According to r2SCAN, C on N's site with added H near the interface of Al2O3 on GaN(0001) (1.5 Å inside GaN from interface 1, Al2O3/GaN on the (0001) Ga face) (remark: one site in one model; includes a wider rearrangement of the stack; its depth differs with its charge; not checked against measurements) has a binding energy of H relative to a free H atom (positive if bound), charge state +4 before and after binding of 3.24 eV, a binding energy of H relative to a free H atom (positive if bound), charge state +3 before and after binding of 2.80 eV, a binding energy of H relative to a free H atom (positive if bound), charge state +2 before and after binding of 2.69 eV and an E_bind(H) (relative to the isolated atom, εF at the VBM of GaN, positive if exothermic) of 3.41 eV.

At the r2SCAN level, a Si dangling bond (backed by three Si) with added H near the interface of HfO2/SiO2 on Si(001) (bottom interface Si(001)/SiO2, no. 4, 0.7 Å on the Si side) (remark: one site in one model; a lower structure may be missing; the same calculation in HSE06 missed its lab check) shows a binding energy of H relative to a free H atom (positive if bound), charge state 0 before and after binding of 3.32 eV, a H binding energy with respect to the isolated atom, Fermi energy at the valence-band edge of Si (positive if binding is favourable) of 3.32 eV, a dissociation energy to release a free H atom with the Fermi level at midgap of Si (positive if bound) of 3.32 eV and an energy required to remove H as a free atom with EF at the bottom of the Si conduction band of 3.09 eV.

At the HISS level, defect complex of N_O and H near the interface of amorphous Al2O3 on amorphous InGaZnO4 (2.7 Å deep in a-Al2O3, measured from interface 1) (remark: one site in one model; includes a wider rearrangement of the stack; the passivant doesn't stay bonded at the defect; not checked against measurements) shows a binding energy of H relative to a free H atom (positive if bound), charge state +3 before and after binding of 3.74 eV and a binding energy of H relative to a free H atom (positive if bound), charge state +2 before and after binding of 3.14 eV.

At the r2SCAN level, Pt on Si's site with added H near the interface of Si4O5N2 on Si(001) (3.4 Å into the Si from interface 1) (remark: one site in one model; not checked against measurements) shows an energy required to remove H as a free atom with EF at the bottom of the Si conduction band of 2.50 eV.

At the HSE06 level, C on N's site with added H near the interface of pseudomorphic Al0.25Ga0.75N on GaN(0001) (3.6 Å into the Al0.25Ga0.75N from interface 1, the Ga face, (0001), of GaN against Al0.25Ga0.75N) (remark: one site in one model; not checked against measurements) shows a binding energy of H relative to a free H atom (positive if bound), charge state 0 before and after binding of 3.45 eV, an E_bind(H) (relative to the isolated atom, εF at the VBM of GaN, positive if exothermic) of 3.27 eV, a binding energy relative to an isolated H atom with the Fermi level at midgap of GaN (positive = bound) of 2.73 eV and an E_bind(H) (isolated-atom reference, exothermic positive, EF = E_CBM of GaN) of 1.12 eV.

According to HISS, C on O's site with added H near the interface of amorphous SiO2 on amorphous InGaZnO4 (2.5 Å into the amorphous InGaZnO4 from interface 2) (remark: one site in one model; includes a wider rearrangement of the stack; its depth differs with its charge; not checked against measurements) has a binding energy of H relative to a free H atom (positive if bound), charge state +1 before and after binding of 3.97 eV, a binding energy of H relative to a free H atom (positive if bound), charge state 0 before and after binding of 3.18 eV, a binding energy of H relative to a free H atom (positive if bound), charge state -1 before and after binding of 4.27 eV and an energy gain on capture of a free H atom (positive if bound), Fermi level at the a-InGaZnO4 conduction band minimum of 3.00 eV.

According to r2SCAN, a Si vacancy with added H near the interface of SiO2 on 4H-SiC(11-20) (2.3 Å on the 4H-SiC side of interface 1) (remark: one site in one model; the defect moves or rebonds away from this site; its rebonding leaves an atom further out short of a bond; the passivant doesn't stay bonded at the defect; its depth differs with its charge; not checked against measurements) has a binding energy of H relative to a free H atom (positive if bound), charge state +2 before and after binding of 3.10 eV, a binding energy of H relative to a free H atom (positive if bound), charge state +1 before and after binding of 3.62 eV, a H binding energy EB w.r.t. the free atom in the p-type limit (EF at the VBM of 4H-SiC, positive means bound) of 3.10 eV and an energy gain on capture of a neutral H atom from vacuum (Fermi level at the centre of the 4H-SiC gap, positive if exothermic) of 3.70 eV.

At the HSE06 level, a complex of one oxygen vacancy and one added hydrogen atom near the boundary between an amorphous Al2O3 film and bixbyite-phase In2O3(001) (0.0 Å deep in a-Al2O3, measured from interface 2) (remark: one site in one model; includes a wider rearrangement of the stack; a lower structure may be missing; the passivant doesn't stay bonded at the defect; its depth differs with its charge; not checked against measurements) shows a binding energy relative to an isolated H atom with the Fermi level at the conduction band minimum of bixbyite In2O3 (positive = bound) of 3.24 eV.

At the r²SCAN+rVV10 level, an O dangling bond (backed by two Hf) with added H near the interface of amorphous HfO2 on monolayer MoS2 (1.2 Å into the amorphous HfO2 from interface 1) (remark: one site in one model; a lower structure may be missing; not checked against measurements) shows a ΔEb (positive if bound) vs. a free H atom, EF = Ev of monolayer MoS2 of 4.88 eV, a binding energy (positive if bound) relative to a free H atom, Fermi level at mid-gap of monolayer MoS2 of 4.01 eV and an Eb relative to an isolated H atom (positive if bound), EF at the conduction-band minimum of monolayer MoS2 of 3.15 eV.

At the r2SCAN level, a P vacancy with added H near the interface of pseudomorphic In0.5Ga0.5As on InP(001) (2.3 Å into the InP from interface 1) (remark: one site in one model; not checked against measurements) shows an E_bind(H) (isolated-atom reference, exothermic positive, EF = E_CBM of In0.5Ga0.5As) of 2.36 eV.

According to HISS, Ti on In's site with added H near the interface of amorphous HfO2 on amorphous In2O3 (3.0 Å into the amorphous In2O3 from interface 1) (remark: one site in one model; its depth differs with its charge; not checked against measurements) has a H binding energy with EF at the valence band edge of a-In2O3 (free-atom reference, positive = bound) of 5.94 eV and an energy gain on capture of a free H atom (positive if bound), Fermi level at the centre of the a-In2O3 gap of 4.46 eV.

According to HSE06, the oxygen vacancy with an added hydrogen atom near the interface of amorphous Al2O3 deposited on β-Ga2O3(-201) (1.4 Å deep in a-Al2O3, measured from interface 1) (remark: one site in one model; a lower structure may be missing; the passivant doesn't stay bonded at the defect; its depth differs with its charge; not checked against measurements) has a binding energy (positive if bound) relative to a free H atom (Fermi level at the VBM of β-Ga2O3) of 6.14 eV and a binding energy (positive if bound) relative to a free H atom (Fermi level at mid-gap of β-Ga2O3) of 4.04 eV.

At the r2SCAN level, Al on Zn's site with added H near the interface of amorphous Al2O3 on ZnO(11-20) (2.3 Å into the ZnO from interface 1) (remark: one site in one model; not checked against measurements) shows an E_bind(H) (relative to the isolated atom, εF at the VBM of ZnO, positive if exothermic) of 3.41 eV, a binding energy relative to an isolated H atom with the Fermi level at midgap of ZnO (positive = bound) of 2.79 eV and an E_bind(H) (isolated-atom reference, exothermic positive, EF = E_CBM of ZnO) of 2.17 eV.

At the r2SCAN level, an Si₂=N• dangling bond with added H near the polar-face Si3N4/GaN interface (a-Si3N4/GaN(000-1) N-face, interface 2, 1.8 Å into the a-Si3N4) (remark: one site in one model; a lower structure may be missing; not checked against measurements) shows a binding energy relative to an isolated H atom with the Fermi level at midgap of GaN (positive = bound) of 4.41 eV and an E_bind(H) (isolated-atom reference, exothermic positive, EF = E_CBM of GaN) of 3.23 eV.

According to r2SCAN, an O vacancy with added H near the interface of amorphous HfO2 on amorphous Al2O3 (0.1 Å into the amorphous Al2O3 from interface 1) (remark: one site in one model; not checked against measurements) has a binding energy of H relative to a free H atom (positive if bound), charge state +1 before and after binding of 4.08 eV, a binding energy of H relative to a free H atom (positive if bound), charge state 0 before and after binding of 2.29 eV and an energy gain on capture of a free H atom (positive if bound), Fermi level at the a-HfO2 conduction band minimum of 2.66 eV.

At the HISS level, an O vacancy with added H near the interface of amorphous Hf0.5Zr0.5O2 on amorphous SiO2 (0.3 Å into the amorphous Hf0.5Zr0.5O2 from interface 1) (remark: one site in one model; includes a wider rearrangement of the stack; its depth differs with its charge; not checked against measurements) shows an energy gain on capture of a free H atom (positive if bound), Fermi level at the a-Hf0.5Zr0.5O2 conduction band minimum of 4.08 eV.